{"formula": "SrMgZnSi2", "sg": "I-4m2, tetragonal", "xc": "HSE12s", "calculated band gap [eV]": 0.00}
{"formula": "MoPt2Cu", "sg": "Pmmm, orthorhombic", "xc": "PET-OMat-S (machine-learned potential)", "volume [Å³ per atom]": 14.6}
{"formula": "MgOF", "sg": "C2/m, monoclinic", "xc": "HSE", "energy of formation [eV per atom]": -2.60}
{"formula": "BaRhAsO6", "sg": "P312, trigonal", "xc": "SevenNet-0+D3(BJ) (machine-learned potential)", "energy of formation [eV per atom]": -1.52}